DFT results

Q: What does hybrid DFT (HSE06) give for Ag$_{Si}$ in beta-silicon nitride (No. 176) (charge +1, spin 2, about Cs symmetry, nucleus: N with 2 Si at 1.71 Å and 1 Ag at 2.05 Å, 3.08 Å from the atom with the most spin) (remark: the ground state is unsure)?
A: The local p-channel spin population (PAW-sphere projection) is 0.377 electrons.

Q: What does hybrid DFT (HSE06) give for the Si$_{Hf}$-F$_{O}$ complex in ordered Hf$_{0.5}$Zr$_{0.5}$O$_{2}$ (No. 7) (polar orthorhombic phase, Hf and Zr in alternate (001) planes, charge 0, spin 1/2, on the O site with 2 Hf and 1 Zr at a mean 2.11 Å, about C1 symmetry, nucleus: O with 1 Hf at 2.09 Å and 2 Zr at 2.09 to 2.17 Å, 2.53 Å from the atom with the most spin) (remark: this charge is never the stable one)?
A: The local p-channel spin population (PAW-sphere projection) is 0.019 electrons.

Task: estimate the hybrid DFT (HSE06) result for the Nb$_{Hf}$-In$_{Hf}$ complex in monoclinic hafnia (No. 14) (charge +1, spin 1/2, about C1 symmetry, nucleus: O with 2 Hf at 2.03 to 2.09 Å and 1 In at 2.09 Å, 2.81 Å from the atom with the most spin).
Answer: local p-channel spin population (PAW-sphere projection) 0.018 electrons

Task: estimate the hybrid DFT (HSE06) result for the H$_{i}$-F$_{O}$ complex in theta-aluminum oxide (charge -1, spin 1/2, on the O site with 3 Al at a mean 1.83 Å, about C1 symmetry, nucleus: O with 3 Al at 1.76 to 1.79 Å, 1.76 Å from the atom with the most spin) (remark: this charge is never the stable one).
Answer: local p-channel spin population (PAW-sphere projection) 0.046 electrons

Q: What does hybrid DFT (HSE06) give for W$_{Al}$ in 2H-aluminum nitride (charge +1, spin 1, about C3v symmetry, nucleus: N with 3 Al at 1.91 Å and 1 W at 2.09 Å, 2.09 Å from the atom with the most spin)?
A: The local p-channel spin population (PAW-sphere projection) is 0.022 electrons.

Q: What does hybrid DFT (HSE06) give for B on Ga's site next to Mn on Ga's site in wurtzite GaN (P63mc) (charge -1, spin 5/2, about C1 symmetry, nucleus: N with 3 Ga at 1.91 Å and 1 Mn at 2.08 Å, 2.08 Å from the atom with the most spin)?
A: The local p-channel spin population (PAW-sphere projection) is 0.017 electrons.

Q: What does hybrid DFT (HSE06) give for Bi on Ga's site in beta-Ga2O3 (C2/m) (charge +1, spin 1/2, on the Ga site with 6 O at a mean 2.00 Å, about Cs symmetry, nucleus: O with 2 Ga at 1.84 Å and 1 Bi at 2.14 Å, 2.14 Å from the atom with the most spin)?
A: The local p-channel spin population (PAW-sphere projection) is 0.096 electrons.

Task: estimate the hybrid DFT (HSE06) result for the H$_{i}$-Ca$_{Zr}$ complex in monoclinic zirconium dioxide (charge 0, spin 1/2, about C1 symmetry, nucleus: O with 2 Zr at 2.09 to 2.14 Å, 1 O at 2.30 Å and 1 Ca at 2.50 Å, with the most spin) (remark: this charge is never the stable one).
Answer: local p-channel spin population (PAW-sphere projection) 0.542 electrons

Task: estimate the hybrid DFT (HSE06) result for Fe$_{B}$ in c-boron nitride (charge 0, spin 5/2, about Td symmetry, nucleus: N with 3 B at 1.53 Å and 1 Fe at 1.81 Å, 1.81 Å from the atom with the most spin, mean of 4 alike).
Answer: local p-channel spin population (PAW-sphere projection) 0.114 electrons